Simulation summary

According to BLYP, a (100)-oriented surface of HfTiN (Pmn2₁, No. 31) (4.7 Å film) has a vacuum work function of 2.65 eV. According to DFT (LDA), a (110)-oriented surface of TiNbRu₂ (Fm3̄m, No. 225) (6.6 Å film) has a vacuum work function of 4.80 eV.